electron-induced heterolytic cleavage SO2Br2 → SOBr2⁺ + O⁻ in the gas phase by r²SCAN-D4//ωB97X-D3(BJ) (remark: not checked against measurements) -> thermochemical threshold at 0 K 12.63 eV
electron ionization of gaseous SnH(CF3) with neutral loss of SnH to leave CF3⁺ and 2 free electrons by B2GP-PLYP-D3(BJ)//ωB97X-D3(BJ) (remark: not checked against measurements) -> thermochemical threshold at 0 K 11.39 eV
gas-phase dissociative electron attachment e⁻ + Te(NH2)(NEtMe) → Te(NH2)⁻ + NEtMe by ωB97M-V//ωB97X-D3(BJ) (remark: not checked against measurements) -> thermochemical threshold at 0 K 0.25 eV
the gas-phase dissociative electron attachment e⁻ + WCl5(NEtMe) → WCl4(NEtMe)⁻ + Cl by ωB97M-V//ωB97X-D3(BJ) (remark: not checked against measurements; far from the other functionals) -> thermochemical threshold at 0 K -1.00 eV
the gas-phase dissociative ionization e⁻ + XeF4 → XeF3⁺ + F + 2 e⁻ by r²SCAN-D4//ωB97X-D3(BJ) (remark: not checked against measurements) -> thermochemical threshold at 0 K 13.27 eV
CF3CFBr⁺ + F + 2e⁻ channel in electron ionization of gaseous C2F5Br, parent molecule: bromopentafluoroethane by CCSD(T)//ωB97X-D3(BJ) -> thermochemical threshold at 0 K 13.76 eV
gas-phase dissociative ionization e⁻ + InCl2(OtBu) → InCl2 + OtBu⁺ (rearranged) + 2 e⁻ by ωB97M-V//ωB97X-D3(BJ) (remark: not checked against measurements) -> thermochemical threshold at 0 K 8.87 eV
gas-phase dissociative electron attachment e⁻ + ZrCl4(thf) → ZrCl3(thf)⁻ + Cl, thf: tetrahydrofuran by PBE0-D3(BJ)//ωB97X-D3(BJ) (remark: not checked against measurements; a ground state's spin is unsure) -> thermochemical threshold at 0 K 4.12 eV